Compound	Space group	Case	Functional	Mean phonon thermal conductivity κ_ph at 300 K for isotopically pure material (Boltzmann transport, HSE06) [W m-1 K-1]	HSE06-BTE ratio of four-phonon to total scattering for heat-conducting modes at T = 300 K [%]	Cutoff MFP giving half of the total lattice thermal conductivity at 300 K by the BTE with the HSE06 hybrid functional [nm]
Cu2HgSiS4	Pmn21	temperature: 300	HSE06	1.81	22.2	109.8
Hg2BeTe3	Cmc21	temperature: 300	HSE06	1.26	24.6	116.6